DFT results

We ran DFT (PBEsol) on cubic Cs2KVBr6 [Fm-3m] (at the lattice parameters of Cs2KVCl6) and found that its spin polarisation near the Fermi level is 100 % and its largest spin moment on one atom is 1.818 μB.